Rh3WMg2 (#123) by DFT-r2SCAN -> plasma frequency 5.90 eV, rms Fermi velocity 5.58 ×10⁵ m/s, resistivity times mean free path 8.42 ×10⁻¹⁶ Ω m², lowest plasma frequency 5.58 eV, highest plasma frequency 6.05 eV, resistivity times mean free path along best axis 7.92 ×10⁻¹⁶ Ω m²
AlZrPt2 (#194) by DFT-r2SCAN -> states at the Fermi level per eV per atom of its element (Zr 4d) 0.86, states at the Fermi level per eV per atom of its element (Pt 5d) 0.19, states at the Fermi level per eV per atom of its element (Al 3p) 0.67